Computed values

Calculations on rhombohedral ScAlO$_3$ (R3) (-1.5% biaxial strain in the (0001) plane) with DFT (PBEsol) (remark: doubtful) yield a hole conductivity effective mass (directional harmonic mean) of 3.299 m0.

With DFT (PBEsol), we obtain for beta-brass (CuZn) (Pm-3m) a density of states within about 0.2 eV of the Fermi energy of 0.254 states/eV per atom and an average Fermi velocity of 12.74 10⁵ m/s.